Calculations on Mo3S4Se4Ti (Pmm2, orthorhombic) (+3% biaxial strain in the (010) plane, other dimensions held) with r²SCAN (remark: doubtful: the average over energy may be far from the value at the Fermi level itself, and can even change the other way) yield an electronic density of states near the Fermi level (within about 0.4 eV) of 0.303 states/eV per atom. With GGA-PBE, we obtain for Sn11VO24 (Pmm2) (remark: doubtful) an electronic density of states near the Fermi level (within about 0.4 eV) of 0.079 states/eV per atom and a spin polarization near the Fermi level of 28.06 %.